wurtzite gallium(III) nitride [No. 186] by PBE0 → electronic dielectric constant 5.09 [experiment: electronic permittivity = 5.35 (wurtzite, high-frequency)]
columbite-type magnesium niobate by DFT-LDA → electronic dielectric constant 4.98
brown phase BaCuNd2O5, single point on the r2SCAN geometry by HSE (remark: on the structure from r²SCAN) → electronic dielectric constant 4.44
scheelite-type europium(II) tungstate by PBEsol+U (remark: on the crystal relaxed again in that, with a U of 8.8 eV on Eu and 6.2 eV on W) → electronic dielectric constant 3.97 [experiment: electronic permittivity = 3.24 (scheelite type)]
barium nickel fluoride [No. 36] by PBE+D3 → electronic dielectric constant 3.05
monazite-type samarium orthophosphate by HSE06+D3 → electronic dielectric constant 3.20
MgGa2S4 [C2/c] by B3LYP → electronic dielectric constant 4.92
rocksalt barium selenide [No. 225], r2SCAN+rVV10 optimized structure by r2SCAN+rVV10 with independent particles and HSE06's gap → electronic dielectric constant 4.78 [experiment: electronic permittivity = 4.9 (rock-salt)]